Calculations on BaSr₄Ta₄O₁₅ [No. 156] with HSE06 hybrid DFT (remark: doubtful: the cell and its end members may not have kept one structure) yield an E_mix (ref. Ba₅Ta₄O₁₅ and Sr₅Ta₄O₁₅, both P3̄m1) of -3.102 meV per atom.